Calculated properties

[r2SCAN+rVV10] clean AlAs (110) facet, reaction Ga (adatom) + Al (top layer) → Ga (top layer) + Al (adatom) (incorporation of an adatom), 1.36 nm² supercell (remark: includes a rearrangement of the surface): Bader charge of the Ga atom (as an adatom) = 0.14 e